Computed values

bare Ru(0001), I atom (bonded to 3 Ru of the surface; one of 4 alike) of reacted SiI4 (split into Si (on Ru) and 4 × I (on Ru)), coverage 0.99 per nm² by r²SCAN+rVV10 (remark: other products may be lower) => smallest r(I–Ru) to a substrate atom 2.71 Å, longest I–Ru bond length to the surface 2.76 Å, height z (z = 0 at the top heavy atom of the adsorbate-free surface) 2.2 Å
InGaZnO4 with an amorphous structure, In atom (bonded to 5 O; 3.55 Å from the defect) at interstitial H (charge -1; as H on metal; nearest metals Zn at 1.7 Å, In at 1.9 Å, Zn at 2.6 Å, Zn at 3.4 Å and Ga at 3.4 Å) by r2SCAN meta-GGA (remark: not checked against measurements; a learned potential made the glass; usually not the lowest form at this charge; without the cell's charged background, about 0.2 eV higher per unit of positive charge; with the core hole its sign may differ) => initial-state In 1s core-level shift (CLS) from the mean In binding energy in the defect-free film 0.23 eV, ΔE_B(In 1s, initial state) with respect to the same site in the defect-free cell 0.12 eV
α-cristobalite SiO2(101) with 4.9 single silanols per nm², reaction O-Hf(C5H5)(NMe2)2* + O3 → O-Hf(NMe2)2(C5H5O3)* (oxidant's insertion; following O-H* + HfCp(NMe2)3 → O-Hf(C5H5)(NMe2)2* + HNMe2; the grafted Hf is bonded to one O of the surface), 1.63 nm² cell by transition-state theory on r²SCAN+rVV10 (remark: not checked against measurements; a lower path may exist; a spin crossing wasn't calculated; an electron probably moves on adsorption; its electronic state is in doubt; one determinant describes ozone poorly; the surface has already gained unpaired spins) => log10 of the surface reaction rate constant in s⁻¹, starting from the adsorbed state, at 100 °C 5.2, log10 of the surface reaction rate constant in s⁻¹, starting from the adsorbed state, at 200 °C 6.5, log10 of the surface reaction rate constant in s⁻¹, starting from the adsorbed state, at 300 °C 7.4, log10 of the surface reaction rate constant in s⁻¹, starting from the adsorbed state, at 400 °C 8.0
gas-phase dissociation Rh(hfac)(C2H4)2⁺ → Rh(hfac)(C2H4)⁺ + C2H4, hfac: hexafluoroacetylacetonato by ωB97M-V//ωB97X-D3(BJ) (remark: not checked against measurements) => 0 K dissociation energy 1.78 eV
4H-SiC:Bi (P63mc, 1.56% of Si sites, [Bi] = 7.6×10²⁰ cm⁻³), periodic array of neutral dopants, site beside 4 C (quasi-cubic), at the undoped r2SCAN lattice, site symmetry 3m, no spin-orbit coupling by LAK on r²SCAN geometries (remark: not checked against measurements; another form is close in energy, and other methods may prefer it) => mean energy of the minority-spin Bi s level in the conduction band (above the valence band edge) 3.07 eV, bottom of the minority-spin Bi s level in the conduction band (above the valence band edge) 2.66 eV, top of the minority-spin Bi s level in the conduction band (above the valence band edge) 3.30 eV, filling of the minority-spin Bi s level in the conduction band 21 %, share on Bi of the minority-spin Bi s level in the conduction band 29 %
free pair of neutral aluminum and barium atoms, lowest electronic state found, relative to the separate atoms by scalar-relativistic r²SCAN (remark: not checked against measurements) => pair interaction energy at an interatomic distance of 0.25 Å 7651.2 eV, pair interaction energy at an interatomic distance of 0.3 Å 5097.6 eV, pair interaction energy at an interatomic distance of 0.35 Å 3499.9 eV, pair interaction energy at an interatomic distance of 0.4 Å 2456.1 eV, pair interaction energy at an interatomic distance of 0.45 Å 1776.7 eV, pair interaction energy at an interatomic distance of 0.5 Å 1325.8 eV
gas-phase reaction AsMe2I → AsMe2 + I by a collision-limit estimate on r²SCAN-D4//PBE0-D3(BJ) (remark: not checked against measurements) => log10 of the upper limit to the high-pressure-limit rate constant (s⁻¹) at 200 °C -7.6, log10 of the upper limit to the high-pressure-limit rate constant (s⁻¹) at 300 °C -3.5, log10 of the upper limit to the high-pressure-limit rate constant (s⁻¹) at 400 °C -0.6
In-Ga-Zn oxide (amorphous, 10:1:1 metal atomic ratio), O atom (neighbours In at 2.07 Å (which has 5 O), In at 2.14 Å (6 O), In at 2.15 Å (5 O), In at 2.19 Å (6 O)), defect-free, quenched sample 1, 1 eV broadening, energy scale calibrated to ZnO's measured peak by r²SCAN with a full core hole (remark: such values missed their lab check; a learned potential made the glass) => oxygen K-edge XAS onset (0.25 Mb cross-section threshold) 531.86 eV, spectral centroid E_c of the oxygen K-edge absorption in the range 528 to 548 eV 538.85 eV, position of the 1st of 4 absorption peaks at the O K edge 533.5 eV, O K-edge NEXAFS peak energy (2nd peak out of 4) 535.8 eV, energy of the 3rd of 4 absorption maxima at the oxygen K edge 538.1 eV, O K-edge XANES peak energy (peak 4 of 4) 540.9 eV